{"compound": "rhombohedral Ba8Sb10O27", "space_group": "R-3, No. 148", "method": "r²SCAN, with independent particles", "imaginary refractive index k of the film at 248 nm": 0.74, "film n at 248 nm": 2.21}
{"compound": "hexagonal Co4TbB", "space_group": "P6/mmm, No. 191", "method": "r²SCAN, with independent particles", "imaginary refractive index k of the film at 248 nm": 1.98, "film n at 248 nm": 1.71}
{"compound": "trigonal Mo2FeKO8", "space_group": "P-3m1, No. 164", "method": "r²SCAN+U with the gap of HSE06, with independent particles", "imaginary refractive index k of the film at 248 nm": 0.51, "film n at 248 nm": 2.15}
{"compound": "monoclinic AuSbTe", "space_group": "C2/c, No. 15", "method": "r²SCAN+rVV10 with the gap of HSE06, with independent particles", "imaginary refractive index k of the film at 248 nm": 2.41, "film n at 248 nm": 1.33}
{"compound": "cubic Sc2MnS4", "space_group": "Fd-3m, No. 227", "method": "r²SCAN with the gap of HSE06, with independent particles", "imaginary refractive index k of the film at 248 nm": 1.01, "film n at 248 nm": 2.55}
{"compound": "HfTiC2", "space_group": "R-3m", "method": "r²SCAN+rVV10, with independent particles", "imaginary refractive index k of the film at 248 nm": 2.08, "film n at 248 nm": 2.40}
{"compound": "triclinic V4Bi6SrO20", "space_group": "P-1, No. 2", "method": "r²SCAN with the gap of HSE06, with independent particles", "imaginary refractive index k of the film at 248 nm": 0.66, "film n at 248 nm": 2.84}
{"compound": "rhombohedral Bi4TeS2", "space_group": "R-3m, No. 166", "method": "r²SCAN+D4, with independent particles", "imaginary refractive index k of the film at 248 nm": 2.45, "film n at 248 nm": 1.07}
{"compound": "rhombohedral Co6Fe", "space_group": "R-3, No. 148", "method": "r²SCAN, with independent particles", "imaginary refractive index k of the film at 248 nm": 2.34, "film n at 248 nm": 0.99}
{"compound": "orthorhombic Rh2Y3Si3", "space_group": "Cmcm, No. 63", "method": "r²SCAN, with independent particles", "imaginary refractive index k of the film at 248 nm": 1.92, "film n at 248 nm": 2.09}
{"compound": "orthorhombic PtSc2", "space_group": "Pnma, No. 62", "method": "r²SCAN, with independent particles", "imaginary refractive index k of the film at 248 nm": 2.23, "film n at 248 nm": 2.27}
{"compound": "monoclinic RhY3Si3", "space_group": "C2/m, No. 12", "method": "r²SCAN, with independent particles", "imaginary refractive index k of the film at 248 nm": 2.02, "film n at 248 nm": 2.14}
{"compound": "tetragonal Co2CuO4", "space_group": "I41/amd, No. 141", "method": "r²SCAN+U with the gap of HSE06, with independent particles", "imaginary refractive index k of the film at 248 nm": 0.86, "film n at 248 nm": 3.27}
{"compound": "Sm2PdGa3", "space_group": "Cm", "method": "r²SCAN, with independent particles", "imaginary refractive index k of the film at 248 nm": 2.48, "film n at 248 nm": 1.64}
{"compound": "tetragonal Ag3RuSc2", "space_group": "P4/mmm, No. 123", "method": "r²SCAN, with independent particles", "imaginary refractive index k of the film at 248 nm": 2.54, "film n at 248 nm": 1.52}
{"compound": "rhombohedral IrMg2CuO6", "space_group": "R3, No. 146", "method": "r²SCAN with the gap of HSE06, with independent particles", "imaginary refractive index k of the film at 248 nm": 0.77, "film n at 248 nm": 1.54}
{"compound": "orthorhombic TiCrLiO4", "space_group": "Imma, No. 74", "method": "r²SCAN+U with the gap of HSE06, with independent particles", "imaginary refractive index k of the film at 248 nm": 0.18, "film n at 248 nm": 2.49}
{"compound": "MnFeAl4", "space_group": "P4/mmm", "method": "r²SCAN, with independent particles", "imaginary refractive index k of the film at 248 nm": 2.93, "film n at 248 nm": 2.32}
{"compound": "tetragonal Zn2Mg", "space_group": "I41/amd, No. 141", "method": "r²SCAN, with independent particles", "imaginary refractive index k of the film at 248 nm": 2.42, "film n at 248 nm": 0.31}
{"compound": "ScV2O6", "space_group": "Cm", "method": "r²SCAN+U with the gap of HSE06, with independent particles", "imaginary refractive index k of the film at 248 nm": 0.43, "film n at 248 nm": 2.60}
{"compound": "monoclinic PdMn4S8", "space_group": "C2/m, No. 12", "method": "r²SCAN, with independent particles", "imaginary refractive index k of the film at 248 nm": 1.66, "film n at 248 nm": 1.53}
{"compound": "tetragonal Ru2MgO6", "space_group": "P42/mnm, No. 136", "method": "r²SCAN with the gap of HSE06, with independent particles", "imaginary refractive index k of the film at 248 nm": 1.19, "film n at 248 nm": 1.62}
{"compound": "tetragonal Al3FeMn2", "space_group": "P4/mmm, No. 123", "method": "r²SCAN, with independent particles", "imaginary refractive index k of the film at 248 nm": 2.17, "film n at 248 nm": 2.33}
{"compound": "rhombohedral ScBiSe2", "space_group": "R-3m, No. 166", "method": "r²SCAN+rVV10, with independent particles", "imaginary refractive index k of the film at 248 nm": 1.83, "film n at 248 nm": 1.81}